Calculated properties

Compound & System & Functional & Remark & Transition-state level, with the zero of energy at the separated reactants [eV] & Activation barrier relative to the adsorbed state [eV] \\
\hline
amorphous SiO$_2$ with 4.1 OH per 100 Å² of surface & reaction O-H* + Hf(OtBu)4 → O-Hf(OtBu)3* + tBuOH (Hf(OtBu)4 = tetrakis(tert-butoxo)hafnium) at a full inhibitor layer of butylphosphonic acid (bound by BuPO3H2 + OH* → PC4H10O3* + H2O; 3.4 per nm²), less one molecule per cell,, A = 1.45 nm² per cell & optB88-vdW//r²SCAN+rVV10 & not checked against measurements; from a constrained structure, not a true saddle; one patch of a glass that a learned potential made; the slab has a lower form & 0.22 & 1.95 \\